Simulation summary

According to r2SCAN+U+rVV10, Rb2LiCrBr6 (P-3m1) has an average spin moment per Cr atom including induced moments of 3 μB.

According to r2SCAN+U+rVV10, triclinic VMnCl₆ (No. 1) has an electron effective mass m* of 6.50 m_e.

According to r2SCAN+rVV10, monoclinic NdLa₂Tl₃Se₆ (No. 12) (remark: 4f levels left out) has a formation energy relative to the convex hull of 0.0 meV atom⁻¹, a theoretical density of 6.68 g/cm³ and an energy of formation including the spin-orbit interaction of -1.592 eV per atom.

According to r2SCAN+U, monoclinic Fe₂Ba₂O₅ (No. 15) has a 44 component of the elastic stiffness tensor in Voigt notation of 37.2 GPa, a 55 component of the elastic stiffness tensor in Voigt notation of 42.3 GPa, a 66 component of the elastic stiffness tensor in Voigt notation of 36.2 GPa, a 15 component of the elastic stiffness tensor in Voigt notation of -18.5 GPa, a 25 component of the elastic stiffness tensor in Voigt notation of -0.6 GPa and a 35 component of the elastic stiffness tensor in Voigt notation of -0.6 GPa.

At the r2SCAN + SOC level, cubic SnCsBO₃ (No. 198) shows a spin splitting ΔEVB of 4 meV and a conduction band spin-splitting energy of 0.00 meV.

According to HSE, monoclinic RbCrUO₉N (No. 14) has a calculated direct gap Eg^dir of 3.98 eV, a calculated band gap including spin-orbit coupling of 3.81 eV and a calculated direct gap Eg,dir with spin-orbit coupling included of 3.84 eV.

At the r²SCAN level, Sr2Cu3ZnAs4 (P-4m2) shows an optical dielectric constant (real part, 633 nm) of 9.2 and an imaginary dielectric function ε2(633 nm) of 7.3.

According to r²SCAN, orthorhombic Zn₅Pd₆Si (No. 71) has a R at λ = 450 nm of 42 %, a R at λ = 550 nm of 53 %, a R at λ = 633 nm of 64 % and a R at λ = 650 nm of 66 %.

At the r²SCAN level, monoclinic Al₁₁NiLa (No. 12) shows a 11 component of the elastic stiffness tensor in Voigt notation of 157 GPa, a 12 component of the elastic stiffness tensor in Voigt notation of 55.6 GPa, a 13 component of the elastic stiffness tensor in Voigt notation of 67.3 GPa, a 22 component of the elastic stiffness tensor in Voigt notation of 174 GPa, a 23 component of the elastic stiffness tensor in Voigt notation of 71.3 GPa and a 33 component of the elastic stiffness tensor in Voigt notation of 101 GPa.

At the r2SCAN shifted to the HSE06 gap level, monoclinic NaCs₂PO₄ (No. 11) shows a threshold energy for direct absorption of 1 per micrometer of 6.87 eV, a calculated excess of the optical onset over the energy gap of 0.66 eV, a threshold energy for direct absorption of 10 per micrometer of 7.23 eV, a direct optical absorption coefficient α at λ = 589 nm of 0.00 per μm and an ideal PCE at 0.5 μm absorber thickness (direct transitions only) of 0.0 %.

At the r²SCAN level, monoclinic TiNpLi₂S₄ (No. 10) shows a calculated VBM–CBM gap of 0.08 eV.

According to r2SCAN+rVV10 shifted to the HSE06 gap, tetragonal RaSe₃ (No. 113) has a calculated excess of the optical onset over the energy gap of 0.20 eV, a threshold energy for direct absorption of 10 per micrometer of 3.00 eV, a direct optical absorption coefficient α at λ = 589 nm of 0.78 per μm and an ideal PCE at 0.5 μm absorber thickness (direct transitions only) of 17.3 %.

At the r²SCAN level, rhombohedral Cu₂Co₁₅La₂ (No. 166) shows a ⟨V_Bader⟩(La) of 19.4 Å3, a ⟨V_Bader⟩(Co) of 12.8 Å3 and a ⟨V_Bader⟩(Cu) of 11.8 Å3.

According to r2SCAN+rVV10, monoclinic UBi₂Cs₂S₆ (No. 12) has a me* along a of 12 m_e and an effective mass of electrons along the crystallographic b axis of 19 m_e.

According to r2SCAN + SOC, orthorhombic SnScCuSe₂S (No. 63) has a r2SCAN gap with SOC of 1.05 eV.

At the r²SCAN level, tetragonal Y₈Ge₅Se (No. 82) shows a mean atomic volume of 24.5 Å³ per atom.

At the r²SCAN level, cubic Co₄WTi (No. 216) shows an on-site magnetic moment m_W of 0.47 μB and an on-site magnetic moment m_Co of 1.64 μB.

At the r²SCAN level, the 151Eu Mössbauer parameters of rhombohedral Eu₃SbO₆ (No. 148) shows a Eu Mössbauer shift δ (w.r.t. EuF₃) of -7.5 mm/s.

According to r2SCAN+rVV10, cubic Bi₂K (No. 227) has a mean atomic volume of 35.3 Å³ per atom.

According to r2SCAN shifted to the HSE06 gap, monoclinic PuLaO₅ (No. 15) has a static index of refraction (electronic only) of 2.17, a high-frequency dielectric constant of 4.69, a refractive index at 589 nm of 2.28, a long-wavelength birefringence of 0.153, a 589 nm birefringence of 0.151 and an Abbe number (νd) of 12.

According to r²SCAN, tetragonal InZr₂Y (No. 123) has a total magnetic moment per atom of 0.00 μB/atom.

According to r2SCAN+U+rVV10 shifted to the HSE06 gap, monoclinic CrBiI₆ (No. 5) has a calculated excess of the optical onset over the energy gap of 0.28 eV, a threshold energy for direct absorption of 10 per micrometer of 2.32 eV, a direct optical absorption coefficient α at λ = 589 nm of 3.4 per μm and an ideal PCE at 0.5 μm absorber thickness (direct transitions only) of 19.1 %.

According to r2SCAN+rVV10, tetragonal C₂₀H₂₄Cl₂N₈Ru (No. 79) has a nearest-neighbour bond length d(C–H) of 1.08 Å, a nearest-neighbour bond length d(C–N) of 1.32 Å, a nearest-neighbour bond length d(Ru–N) of 2.05 Å and a nearest-neighbour bond length d(Ru–Cl) of 2.37 Å.

At the r²SCAN level, Y4AsS3 (Pm-3m) shows an occupied S 3p band centre relative to EF of -5.46 eV.